DFT results

(-111)-oriented monoclinic HfO₂ with a hydroxylated surface holding 2.3 terminal OH, 2.3 bridged OH and 2.3 H₂O per square nanometre, N atom (in C6H19HfN3; bonded to 2 C and Hf, and to Hf of the surface) of reacted Hf(NMe2)4 (split into C6H19HfN3 (with H from the slab, on Hf and O) and C2H7N (with H from the slab, with no bond to the surface)), adsorbed at an areal density of 0.76/nm² / HSE06 ΔSCF on r2SCAN+rVV10 geometries (remark: not checked against measurements; other products may be lower) / N 1s XPS peak shift in binding energy, with N bonded to 2 C and one Hf in vapor-phase Hf(NMe2)4 set to zero -0.11 eV